First-principles data

Calculations on ordered Ge0.4Si0.6 (P4_12_12) with the study of doping limits (r²SCAN+rVV10, against HSE06's band edges) yield a p-type Fermi level limit above Ev of -0.49 eV, an n-type doping limit below the CBM of -0.74 eV and a higher of the two doping limits, each measured into the gap from its band edge of -0.49 eV.